First-principles data

Ir–acac bond cleavage on Ir(100) (Ir(acac)(CO)2* → Ir(CO)2* + acac*), acac: acetylacetonate | harmonic transition-state theory on r2SCAN+rVV10//rev-vdW-DF2 (remark: the same calculation in rev-vdW-DF2 missed its lab check on barriers; it probably has a faster way to split; only an estimate, as no saddle converged) | log10 of the forward rate constant in s⁻¹ at 200 °C: 7.4 | log10 of the forward rate constant in s⁻¹ at 300 °C: 8.5 | log10 of the forward rate constant in s⁻¹ at 400 °C: 9.3 | log10(k_rev/s⁻¹) at 300 °C, per site at unit coverages: 2.8 | log10 of the reactive uptake coefficient per gas-surface collision at T = 300 °C: 0.0